- (0 1 0)-oriented ordered Hf0.5Zr0.5O2 surface (Pmmn), 5.4 Å thick: PBEsol surface energy γ 1.83 J/m2
- Co2InLi3O6 (C2/m): PBEsol (remark: doubtful) static εr 29.2
- ordered Si0.5Ge0.5 (P-3m1), Ga-on-Si substitution (GaSi) (next to 4 Si), doped with 25% gallium and biaxially strained by -1.2% in the (0001) plane: LDA calculated energy separation between the highest filled and lowest empty states 0.000 eV
- (0 1 0)-oriented Sn2Nb surface (Fddd), 7.4 Å thick: PBEsol workfunction 4.14 eV
- W2S3Se (Pm), sheet, 2 layers: HSE06@PBE calculated Eg^dir 2.235 eV
- Al3GaB2P6 (Cm), Ni-on-Al substitution (NiAl) (site 2 of 3), 1 out of 9: PBE net spin magnetic moment per cell 0.925 μ_B, maximum site-projected spin moment 0.321 μ_B
- Ba2N (R-3m), (11-20) surface, 7.8 Å film: PBEsol surface energy γ 0.25 J/m2
- (0 1 0)-oriented ordered NiGe0.5Si0.5 surface (P2_1/m), 3.4 Å thick: PBE surface energy γ 1.36 J/m2
- TaMoSe4 (Cm), sheet, 2 layers: LDA density of states at the Fermi level 0.565 states/eV per atom
- SnCuPF (P4/mmm), Ag substituting for Cu, 25% Ag: PBEsol lattice parameter a 3.890 Å, length of lattice vector c 4.546 Å, doped-site bond distance d_avg, averaged over the 2 nearest neighbours 2.367 Å, lattice volume change on a per-atom basis 1.616 %
- CdZnCl4 (C2/m), sheet, 1 layer: LDA VBM depth below vacuum 8.06 eV
- Cr2Nb2CN (P4mm), Ta-on-Nb substitution (TaNb) (next to 4 C and 1 N), 1 out of 8: LDA electronic density of states near the Fermi level (within about 0.4 eV) 0.445 states/eV per atom